{"formula": "MoF5 adsorbed on Mo(110) precovered with 10.7 H per nm²", "case": "1.12 nm² cell", "xc": "optB88-vdW//rev-vdW-DF2", "remark": "the same calculation in rev-vdW-DF2 missed its lab check on clean surfaces; an adsorbed state may be short-lived", "surface binding energy of the adsorbate, Eb (negative if bound) [eV]": -3.23}
{"formula": "monoclinic (P21/c) ZrO2 with Al on 6.25% of the cation sites and compensating vacancies on 1.56% of the O sites", "case": "stress-free, one quasi-random Zr30Al2O63 cell", "xc": "r2SCAN+rVV10", "remark": "not checked against measurements", "Hill-averaged bulk modulus [GPa]": 190, "polycrystalline shear modulus in the Hill approximation [GPa]": 85}
{"formula": "bare TiN(100) versus amorphous Si3N4 with 4.3 NH2 and 4.3 NH per nm²", "case": "initial uptake of MoF6 after the inhibitor butanethiol (100 Pa; a layer with a one-molecule gap in each cell wherever it stays), precursor at 10 Pa", "xc": "transition-state theory on optB88-vdW//r2SCAN+rVV10 (no better than guessing on published processes)", "remark": "r2SCAN+rVV10 missed its lab check on sticking probabilities; first steps on ideal surfaces, not a film's selectivity; one patch of a glass that a learned potential made; the slab has a lower form; this approach missed its lab check on selectivity; uptake on TiN(100) is rough", "log10 of the uptake rate on TiN(100) over that on Si3N4 at 250 °C": 0.5, "log10 of the uptake rate on TiN(100) over that on Si3N4 at 400 °C": 1.8}
{"formula": "ScAl3", "sg": "Pm-3m", "case": "free-standing (111) slab, 0.71 nm thick,, 3 atomic planes, ordered array of 3.5 H adatoms per nm² on the upper surface", "xc": "RPBE on rescaled r2SCAN geometries", "remark": "this method missed its lab check on elements' work functions", "work function Φ averaged over both faces [eV]": 4.06}
{"formula": "clean GaAs(001)-c(4×4)β surface", "case": "reaction Al(CH3)3(g) → Al(CH3)2* + CH3* (dissociative adsorption) at the two atoms of one dimer (bare As and bare As), middle dimer in its block, cell area 1.28 nm²", "xc": "HSE06-D3(BJ)//r2SCAN+rVV10", "remark": "r2SCAN+rVV10 missed its lab check on barriers", "Ea (relative to the adsorbed state) [eV]": 1.41, "transition-state energy relative to the separated reactants [eV]": 0.58, "ΔE‡_rev [eV]": 1.99, "energetic span of the reaction path (largest rise from any state to a later one) [eV]": 1.41}
{"formula": "interstitial O near the interface of amorphous Al2O3 on amorphous InGaZnO4", "case": "2.3 Å into the amorphous InGaZnO4 from interface 1, bonded to 2 O at charge +2, bonded to 2 Ga + 1 Zn at charge -2", "xc": "HSE06", "remark": "one site in one model; a metastable level; the glass itself may hold the carrier; the defect moves or rebonds away from this site; not converged with the cell's size; this method missed its lab check; includes rebonding", "mass-weighted distortion ΔQ (0/-1) [amu^½ Å]": 7.9}
{"formula": "H-passivated Si(100)-2×1 with each dimer atom bonded to one H", "case": "reaction Hf(NEtMe)4 → Hf(NEtMe)3* + NEtMe* (opening one of the surface's Si-Si bonds; Hf(NEtMe)4 = tetrakis(ethylmethylamido)hafnium), 1.18 nm² surface unit cell", "xc": "rev-vdW-DF2//r2SCAN+rVV10", "remark": "not checked against measurements", "ΔEr for forming the adsorbed products from the non-interacting reactants, with the surface annealed [eV]": -0.21}
{"formula": "beta-Ga2O3", "sg": "C2/m", "case": "F on O's site next to a vacancy of Ga, charge +1, spin 3/2, on the Ga site with 4 O at a mean 1.84 Å and the O site with 3 Ga at a mean 1.91 Å, about Cs symmetry, nucleus: O with 2 Ga at 1.87 to 1.99 Å, with the most spin, mean of 2 alike", "xc": "HSE06", "remark": "the ground state is unsure", "p contribution to the site's PAW-sphere spin magnetisation [electrons]": 0.716}